At the MACE-MPA-0 (machine-learned potential) level, Ru6Rh7Co (space group P3m1, No. 156) (+2% (0001) biaxial strain) shows a strain-induced change in total energy of 20.44 meV atom⁻¹ and a mean biaxial stress (tension positive) of 11.22 GPa.
At the HSE06@PBE level, W3MoSe6Te2 (space group P3m1, No. 156) (+1.5% (0001) biaxial strain) shows a theoretical band-gap energy of 0.96 eV.
At the PBEsol level, B2 RuAl (space group Pm-3m) (-1.5% biaxial strain in the (001) plane) (remark: without LO-TO splitting) shows a highest phonon wavenumber at q = 0 (without LO–TO splitting) of 337 cm⁻¹.
At the CHGNet 0.3.0 (machine-learned potential) level, TiMo2NbO8 (space group Immm, No. 71) (remark: doubtful: it relaxed to a cell whose proportions differ from the given one's by over 8%) shows a Voigt–Reuss–Hill shear modulus of 35.87 GPa, an E_VRH of 99.77 GPa, a Poisson's ratio (Voigt–Reuss–Hill average) of 0.391, a longitudinal acoustic velocity (polycrystalline average) of 6.127 km s⁻¹, a S-wave velocity of the polycrystalline material of 2.595 km s⁻¹ and a Debye temperature from elastic wave velocities of 381.9 K.
Experimentally, GeO2 (rutile, P42/mnm) has a band gap of 4.68 eV. At the vdW-DF level, α-PbO2-type germanium(IV) oxide shows a theoretical band-gap energy of 0.77 eV.
According to MS2, metallic silver (space group C2/m, No. 12) (+2.4% (001) biaxial strain) has an electronic DOS in a window of about ±0.2 eV centered on the Fermi energy of 0.275 states/eV per atom and a ⟨vF⟩ of 13.92 10⁵ m/s.
According to r2SCAN, Al4HfZrC5 (space group R3m, No. 160) (+3% (0001) biaxial strain) has an electronic DOS in a window of about ±0.4 eV centered on the Fermi energy of 0.142 states/eV per atom, a strain-induced change in total energy of 30.51 meV atom⁻¹ and a mean biaxial stress (tension positive) of 13.07 GPa.
According to PBEsol, Y2TaNbO8 (space group C2) (+1.5% uniaxial strain along [001]) has a V/N of 12.1 Å^3/atom.